HSE06 predicts that MoVTa$_{4}$ (space group P4/mmm, no. 123) (remark: doubtful: it includes the strain energy of another functional's geometry) has an energy of formation of -0.08 eV per atom. PBEsol predicts that a neutral Fe-on-vanadium antisite (Fe$_{\mathrm{V}}$) in IrFe$_{6}$V (space group P4/mmm, no. 123) (relative to the pure elements, supercell of 32 atoms) (remark: doubtful) has a defect formation energy of 0.44 eV. HSE06 predicts that the (11-20) surface of Pt2CuZn (space group R-3m) (8.3 Å film) has a density of states within about 0.2 eV of the Fermi level of 0.325 states/eV per atom. HSE06 predicts that Ta3Nb4 (space group I4/mmm) has a density of states within about 0.4 eV of the Fermi level of 1.154 states/eV per atom. PBEsol gives Rh$_{8}$Ir(001) surface (space group I4/mmm, no. 139) (7.6 Å slab) a work function of 5.25 eV. GW (G0W0@r²SCAN) predicts that Rb$_{2}$Te$_{5}$(110) surface (space group C2/m, no. 12) (13.5 Å slab) has a calculated smallest direct gap of 2.081 eV. HSE06 gives a substitutional In impurity at the Zn site (In$_{\mathrm{Zn}}$) in ZnCd$_{3}$S$_{3}$Se (space group Amm2, no. 38) (1/4 substitution) a calculated widest gap near the Fermi level of 1.407 eV and a calculated gap between filled and empty levels of 0.000 eV. r²SCAN+D3(BJ)-ATM gives a neutral In-site vacancy (V$_{\mathrm{In}}$) (site 2 of 6) in In$_{6}$PAs$_{4}$Sb (space group P3m1, no. 156) (36-atom supercell) (remark: doubtful: the moment doesn't fit the electron count, so bands are partly filled on this k-mesh) a net spin moment of the cell of 1.666 μB and a largest spin moment on one atom of 0.325 μB. r²SCAN+rVV10 gives Sn$_{2}$CuPdLa(100) surface (space group P4/nmm, no. 129) (9.0 Å slab) a work function of 4.19 eV. HSE06 gives Pb$_{6}$STe$_{4}$Se (space group Cm, no. 8) an energy of mixing from Pb6STe5 and Pb6SSe5 in the C2/m structure of 3.729 meV/atom. EAM (force field) gives AuZr$_{8}$ (space group I4/mmm, no. 139) a shear modulus (Hill average) of 25.12 GPa, a Young's modulus (Hill average) of 69.28 GPa, an elastic constant C11 of 141.1 GPa, an elastic constant C12 of 57.56 GPa, an elastic constant C13 of 88.12 GPa and an elastic constant C33 of 109.0 GPa. r2SCAN predicts that Bi$_{2}$Ca$_{2}$Sr$_{2}$S(100) surface (space group I4/mmm, no. 139) (12.9 Å slab) has an electron affinity of 2.94 eV. r2SCAN predicts that a substitutional As impurity at the S site (As$_{\mathrm{S}}$) (site 1 of 7) in Zn$_{6}$Mg$_{2}$S$_{7}$Se (space group Pm, no. 6) (1/14 substitution) (remark: doubtful) has a net spin moment of the cell of 0.333 μB and a largest spin moment on one atom of 0.124 μB. PBEsol predicts that ZnCdMgSe$_{3}$ (space group P3m1, no. 156) has a lowest optical phonon at the zone centre (negative if imaginary) of 37.80 cm⁻¹. r2SCAN gives a neutral H interstitial (H$_{\mathrm{i}}$) in BeP$_{2}$ (space group P2$_{1}$/c, no. 14) (24-atom supercell) a largest shift of a host atom of 0.488 Å. PBEsol gives a substitutional As impurity at the Sb site (As$_{\mathrm{Sb}}$) in NaCsSb (space group I4/mmm, no. 139) (1/10 substitution) a substitution energy of 0.17 eV.